First-principles data

| crystal | case | theory | remark | ΔE_pass relative to H₂ molecules, EF at mid-gap of a-InGaZnO₄ (negative = exothermic) [eV] |
|---|---|---|---|---|
| oxygen vacancy with 2 incorporated hydrogen atoms near the interface of amorphous SiO₂ on amorphous InGaZnO₄ | 6.3 Å into the a-InGaZnO₄ from interface 2 | r²SCAN | one site in one model; an unsure charge correction; a lower structure may be missing; the passivant doesn't stay bonded at the defect; includes a wider rearrangement of the stack; its depth differs with its charge; not checked against measurements | -2.80 |